| compound | space group | functional | real relative permittivity (n² − k²) at 633 nm | imaginary part of the dielectric function at 633 nm |
|---|---|---|---|---|
| tetragonal AgAu2Al2 | P4/mbm, #127 | r2SCAN | -26 | 22 |
| tetragonal Mo5B3 | I4/mcm, #140 | r2SCAN | -7.5 | 18 |
| orthorhombic Zr3AuC | Cmcm, #63 | r2SCAN | -2.4 | 17 |
| tetragonal LaCu2Ga2 | I4/mmm, #139 | r2SCAN | -6.4 | 9.2 |
| tetragonal Sc4Rh3Pd | P4/mmm, #123 | r2SCAN | -5.0 | 10 |
| rhombohedral CaPd2Ga | R-3m, #166 | r2SCAN | -2.8 | 4.7 |
| Ca2Au4ZnGa3 | P-4m2 | r2SCAN | -15 | 19 |
| monoclinic Ag7Au4Sb | C2/m, #12 | r2SCAN | -18 | 12 |
| orthorhombic Ta5Ga2Sb | Fmmm, #69 | r2SCAN | 5.2 | 23 |
| monoclinic Ag4AuZn10 | C2/m, #12 | r2SCAN | -21 | 9.8 |
| cubic CePt2 | Fd-3m, #227 | r2SCAN | -3.5 | 24 |
| trigonal AuInSb | P3m1, #156 | r2SCAN+rVV10 | -26 | 27 |
| orthorhombic Ca6Mg5Ag | Cmmm, #65 | r2SCAN | -6.2 | 7.6 |
| hexagonal BaAu2Al | P63/mmc, #194 | r2SCAN | -4.8 | 9.7 |
| hexagonal Zr6TiGa2 | P-62m, #189 | r2SCAN | -2.8 | 23 |
| Ca2TlN | Cmcm | r2SCAN | 1.1 | 8.9 |